DFT results

## In2Ga3P4As (Imm2), (100) surface, 6.0 Å film
HISS results
ionization energy: 5.74 eV